Computed values

[RPBE ΔSCF on r2SCAN+rVV10 geometries] uncovered (110) face of tungsten, surface W atom (bonded to 10 W, and to O of the adsorbate; level with the adsorbate-free surface's top heavy atom; one of 2 alike) beside reacted acetic acid (split into C2H4O (on W) and O (on W)), coverage 0.88 per nm² (remark: its lab check passed, but had no case like this; other products may be lower): tungsten 4f7/2 electron binding energy below the Fermi level after calibration against a single experimental peak = 31.30 eV, XPS chemical shift of W 4f7/2 from the substrate component = -0.10 eV
[LAK ΔSCF on r2SCAN geometries] a-HfO2 between two W(110) contacts (6.2 extra O/nm²), W atom (bonded to 13 W at 2.51 to 3.17 Å; 2.3 Å into the electrode from the electrode's outer plane) in a stack (remark: atoms' shifts narrowly missed their lab check; one small model of the interface; the stack has a lower, rebuilt form): W 4f7/2 CEBE (zero at EF, scale calibrated to one measured line) = 31.17 eV, W 4f BE shift vs. the electrode-interior average = 0.01 eV